Simulation summary

clean 2×1-reconstructed Si(001), reaction SiH3Cl(g) → SiH2Cl* + H* (dissociative adsorption) at facing atoms of two dimer rows (bare Si and bare Si), 2.36 nm² supercell
functional: HSE06-D3(BJ)//r²SCAN+rVV10
remark: its k-points omit Γ, so the gap may be too wide
theoretical band gap of the thin slab before the reaction step (surface states included): 0.94 eV
top of the slab's occupied states referenced to vacuum before the step: -5.49 eV
slab LUMO energy relative to vacuum before the reaction step: -4.55 eV
theoretical energy gap of the thin slab including surface states at the reaction's saddle point: 0.90 eV

non-crystalline SiO2 with free OH at an areal density of 1.4 nm⁻², etch step (*O)3SiF + HF(g) + HF(g) → (*O)2SiF2 + *OH + HF(g) (HF breaking the Si-O back bond, with a second HF as the proton's relay), Si site, starting coordination 1 F (1.58 Å) + 3 O (1.63, 1.63, 1.65 Å), rupture of the 1.65 Å bond, lateral cell area 1.45 nm²
functional: HSE06-D3(BJ)//r²SCAN+rVV10
remark: one patch of a glass that a learned potential made; one site of one small amorphous model; other bonds change too; the surface is metastable, as it has a lower form
theoretical E_gap (thin slab, incl. surface states, TS): 6.63 eV
theoretical thin-slab E_gap incl. surface states after reaction and desorption of any volatile product: 6.97 eV
highest occupied energy level of the slab relative to vacuum after the reaction step and removal of any gaseous product: -8.77 eV
lowest unoccupied energy level of the slab relative to vacuum after the reaction step and removal of any gaseous product: -1.80 eV